Calculated properties

compound & space group & functional & states at the Fermi level [per eV per atom] \\
\hline
Tl2AgPdCl6 (thallium silver palladium chloride) & I4/m, no. 87 & r2SCAN+rVV10 & 0.17 \\